DFT results

crystal; space group; system; experiment; theory; remark; result
Ni6InSb; P-6m2; neutral Sb-on-Ni antisite (site 1 of 2), 24-atom cell; -; DFT (r2SCAN); -; "average nearest-neighbor outward relaxation at the defect site 0.077 Å; greatest distance moved by any host atom 0.264 Å"
FrZnI3(010) slab; Cmc2_1; 14.7 Å thick film; -; DFT (r2SCAN); -; specific surface energy 0.06 J m-2
In3Ga2P5; C2; (100) surface, 18.0 Å film; -; DFT (LDA); -; ionization energy 4.73 eV
Sr2GeNAs; P21/m; (010) surface, 7.9 Å film; -; mBEEF; -; ionization energy 3.11 eV
VHf2NbC4; C2/m; -; -; hybrid DFT (HSE06); doubtful: it includes the strain energy of another functional's geometry; formation energy from the elements -0.78 eV per atom
ZrTiN2(010) slab; C2/m; 7.8 Å thick film; -; optB88-vdW; -; WF 3.41 eV
InSbS; Cm; -; -; DFT (LDA); -; hole effective mass (harmonic mean over directions) 0.360 m_e
Sc3Zn2Ga(11-20) slab; P-3m1; 9.3 Å thick film; -; hybrid DFT (HSE06); -; DOS near EF (about ±0.2 eV) 0.725 states/eV per atom
cesium hexabromouranate(IV); Fm-3m; (111) face, 6.4 Å thick film; -; DFT (r2SCAN); -; magnetic moment per atom 0.22 μB/atom
Ca3PClBr2; P4/mmm; -; -; DFT (r2SCAN); -; "Hill shear modulus 27.75 GPa; modulus of elasticity (Hill average) 68.00 GPa; single-crystal elastic constant C11 98.89 GPa; single-crystal elastic constant C12 14.55 GPa; single-crystal elastic constant C13 12.67 GPa; single-crystal elastic constant C33 93.80 GPa"
BaAg2SnS3Se; P1; Cl substituting for Se, 1 in 4; -; r2SCAN+SOC; doubtful: it includes the strain energy of another functional's geometry; energy of substitution 0.23 eV
InGa5Al2P8; Pm; neutral In-on-Ga antisite (site 4 of 5), 32-atom cell; -; hybrid DFT (HSE06); -; "theoretical largest gap near EF 2.141 eV; theoretical energy gap between occupied and unoccupied states 2.141 eV"
monoclinic strontium orthosilicate; -; beryllium-for-silicon substitution (BeSi), 1 out of 4; -; DFT (r2SCAN); -; energy of substitution 6.01 eV
WMo2Ge6(010) slab; Fmmm; 8.2 Å thick film; -; DFT (r2SCAN); -; DOS near EF (about ±0.2 eV) 0.561 states/eV per atom
zinc(II) selenide(010) slab; Pmmn; 6.1 Å thick film; ZnSe (F-43m): surface energy = 0.6 J/m² ((110) face, fracture energy, fracture experiments); DFT-PBEsol; -; specific surface energy 0.26 J m-2
GaAl2Te3; C2/m; -; -; rVV10; -; theoretical VBM–CBM gap 0.96 eV
NaTlO2; P6_3/mmc; neutral oxygen monovacancy (VO), 32-site supercell, all Δμ = 0 relative to the elemental phases; -; DFT (LDA); doubtful: it includes the strain energy of another functional's geometry; E_form 2.64 eV
Ga3PAs2(110) slab; Cmc2_1; 11.6 Å thick film; -; PBEsol+D3(BJ); doubtful: it includes the strain energy of another functional's geometry; specific surface energy 0.93 J m-2
MgGa12; Im-3; neutral gallium self-interstitial (Ga(i)), 26 atoms/cell; -; hybrid DFT (HSE06); -; DOS near EF (about ±0.4 eV) 0.325 states/eV per atom
AgCuCdSiSe4; I-4; gallium-for-cadmium substitution (GaCd), 1 out of 4; -; mBEEF; -; theoretical energy gap between occupied and unoccupied states 0.000 eV
cadmium selenide; Pmmn; -; CdSe (P63mc): formation enthalpy = -144.8 kJ/mol; r2SCAN+SOC; doubtful: it includes the strain energy of another functional's geometry; formation energy from the elements -0.68 eV per atom
M-type LuTaO4; C2/c; -; -; hybrid DFT (HSE06); -; "theoretical largest gap near EF 5.747 eV; theoretical energy gap between occupied and unoccupied states 5.747 eV"
ZrPd2Cu(100) slab; Pmmn; 9.1 Å thick film; -; HLE17; -; WF 4.64 eV
BaSnS3(001) slab; Pnma; 7.3 Å thick film; -; DFT (LDA); -; ionization energy 4.44 eV
Hf2CSb(11-20) slab; P6_3/mmc; 8.4 Å thick film; -; hybrid DFT (HSE06); doubtful: it includes the strain energy of another functional's geometry; specific surface energy 1.82 J m-2
Ca2SnBiO6; R3; neutral calcium self-interstitial (Ca(i)), 30-site supercell, all Δμ = 0 relative to the elemental phases; -; MACE-MPA-0 (machine-learned potential); -; E_form -3.08 eV
Nb6Mo5Mn(001) slab; Immm; 6.7 Å thick film; -; DFT-PBEsol; -; DOS near EF (about ±0.2 eV) 1.305 states/eV per atom
Mg2YAu(010) slab; Cmcm; 15.2 Å thick film; -; BEEF-vdW; -; theoretical VBM–CBM gap 0.00 eV
Ti2MnFe(110) slab; P4/mmm; 4.1 Å thick film; -; DFT (r2SCAN); doubtful; specific surface energy 2.06 J m-2
Co2Hf3Ge4; C2/m; (010) surface, 6.0 Å film; -; DFT (r2SCAN); doubtful; WF 4.41 eV
Zr2TiNbN4; P4mm; -; -; rev-vdW-DF2; doubtful: it includes the strain energy of another functional's geometry; formation energy from the elements -1.79 eV per atom
MnFe2Ni; I4/mmm; neutral nickel monovacancy (VNi), 36 atoms/cell; -; DFT-PBEsol; doubtful; "DOS near EF (about ±0.4 eV) 1.140 states/eV per atom; near-EF spin polarization -2.69 %; total spin magnetic moment of the cell 30.2 μ_B; largest on-site spin moment 2.253 μ_B"